Calculated properties

With HSE06, we obtain for orthorhombic AgCuZrSe3 in Cmcm, no. 63 a calculated band gap Eg of 0.85 eV.